First-principles data

According to r2SCAN, a neutral Ni vacancy (site 2 of 4) in Ni9Zn2Sb in P4/mmm (48-atom cell) has an average displacement of first-nearest-neighbor atoms away from the defect site of -0.021 Å and a largest displacement of a host atom of 0.085 Å.